First-principles data

KMnGa2(PO4)3·2H2O (C2/c) by r²SCAN+U => occupation n_2p per O atom 5.0, VBM-referenced center of mass of the occupied O 2p partial DOS -4.14 eV
(O2)PtF6 (R-3) by r²SCAN+rVV10 => logarithmic volume derivative of the magnetic moment 0.56, bulk modulus B 16.8 GPa
V2IrGe (P21/m) by DFT (r2SCAN) => mean atomic volume 13.8 Å^3/atom
Ag7Au2In2Sn (Imm2) by DFT (r2SCAN) => average Ag Bader charge -0.05 e, average Au Bader charge -0.58 e, average In Bader charge 0.63 e, average Sn Bader charge 0.25 e
Tl2FeF6 (P-1) by r²SCAN+U => total magnetic moment per atom 0.46 μB/atom
Rb2MgPu2S6 (C2/m) by r²SCAN+rVV10 => magnitude of the Mg quadrupole coupling constant 1.56 MHz, Mg NQR frequency ν_NQR (highest line) 0.446 MHz
SrNiGe3 (I4mm) by DFT (r2SCAN) => maximum ρλ over the transport axes 19.9 ×10⁻¹⁶ Ω m²
HfFe4Cu (F-43m) by DFT (r2SCAN) => density of states at the Fermi level with spin-orbit coupling 0.39 per eV per atom, cohesive energy with SOC 4.72 eV per atom